DFT results

Formula, Symmetry, System, Theory, Remark, E_f [eV]
VScS₂Se₂, P3m1, "neutral S on the Se site (S_{Se}) (next to 3 Sc), supercell size: 24 atoms, reference: pure elements", r2SCAN+rVV10, doubtful: it includes the strain energy of another functional's geometry, -0.02
Cu₇InO₄, C2/m, "neutral interstitial In (Inᵢ), supercell size: 36 atoms, reference: pure elements", DFT-PBEsol, -, 0.94
Ge₇Si₃, R3m, "neutral Si vacancy (VSi) (site 2 of 3), 30-atom supercell, Si-rich conditions", DFT-PBE, doubtful, 2.62
ScF3, Pm-3m, "neutral F vacancy, 32-atom cell, Sc-rich", DFT-r2SCAN, -, 1.15
B20 iron monosilicide, -, "neutral Si on the Fe site (SiFe), 32-atom supercell, Si-rich conditions", DFT-PBE, doubtful: it includes the strain energy of another functional's geometry, 0.91
Sn3Si3N8, Pm, "neutral Si-on-Sn antisite (site 2 of 3), 28-atom cell, from the pure elements", rev-vdW-DF2, -, -4.11
NbSeTe, P3m1, "neutral Se vacancy (VSe) (site 3 of 4), supercell size: 36 atoms, reference: pure elements", PET-OMAD-S (machine-learned potential), doubtful: it includes the strain energy of another functional's geometry, 3.11
AlGaIn₂N₄, Pm, "neutral interstitial Al (Alᵢ), supercell size: 32 atoms, reference: pure elements", AM05, doubtful: it includes the strain energy of another functional's geometry, 4.20
fcc palladium, -, "neutral interstitial H atom (Hᵢ), supercell size: 27 atoms, reference: pure elements", DFT-r2SCAN, doubtful: it includes the strain energy of another functional's geometry, 0.00
SnSi₅C₆, P3m1, "neutral Si vacancy (VSi) (site 2 of 5), supercell size: 48 atoms, reference: pure elements", DFT-PBEsol, doubtful: the cell isn't fully relaxed, 7.04
Ru₂SrBaO₆, Imm2, "neutral O vacancy (VO) (site 1 of 3), supercell size: 30 atoms, reference: pure elements", DFT-PBE, -, 3.33
AlSc₃Y₂N₆, Cm, "neutral N vacancy (VN) (next to 1 Al), supercell size: 36 atoms, reference: pure elements", DFT-PBE, doubtful: it includes the strain energy of another functional's geometry, 3.51
antifluorite dirhodium phosphide, -, "neutral Rh vacancy (VRh), 24-atom supercell, Rh-rich conditions", rSCAN, doubtful: it includes the strain energy of another functional's geometry, 1.56
Ge₂SiN₄, I-42d, "neutral Ge vacancy (VGe), supercell size: 28 atoms, reference: pure elements", DFT-PBE, doubtful: it includes the strain energy of another functional's geometry, 7.68
Co₄NbTa, F-43m, "neutral Ta on the Co site (TaCo), supercell size: 24 atoms, reference: pure elements", DFT-PBEsol, -, 0.76
CoPdTe4, P2/m, "neutral Co vacancy, 24-atom cell, from the pure elements", DFT-r2SCAN, doubtful: it includes the strain energy of another functional's geometry, 1.06
In₃AlN₄, P-43m, "neutral interstitial O atom (Oᵢ), supercell size: 32 atoms, reference: pure elements", DFT-PBEsol, -, 0.49
ZnHgCdS₃, P3m1, "neutral Zn vacancy (VZn), supercell size: 24 atoms, reference: pure elements", MACE-MPA-0 (machine-learned potential), -, 3.07
fluorite-type cobalt disilicide, Fm-3m, "neutral interstitial Co (Coᵢ), 24-atom supercell, Si-rich conditions", AM05, doubtful: it includes the strain energy of another functional's geometry, 1.12
TaZrC₂, R-3m, "neutral interstitial H atom (Hᵢ), supercell size: 28 atoms, reference: pure elements", SCAN, doubtful: it includes the strain energy of another functional's geometry, 1.41
ZnMg₅O₆, Cm, "neutral Mg vacancy (VMg) (site 5 of 5), supercell size: 36 atoms, reference: pure elements", SevenNet-0 (machine-learned potential), -, 7.19
NbTa₅N₆, Cm, "neutral Ta vacancy (VTa) (site 1 of 4), supercell size: 24 atoms, reference: pure elements", PET-OMAD-S (machine-learned potential), -, 4.37
SnSiC₂, P6₃mc, "neutral interstitial Cu atom (Cuᵢ), supercell size: 32 atoms, reference: pure elements", PET-OMat-S+D3(BJ) (machine-learned potential), -, 3.32
IrRhPt6, P-6m2, "neutral Pt vacancy (site 1 of 2), 24-atom cell, from the pure elements", MACE-MPA-0 (machine-learned potential), -, 0.86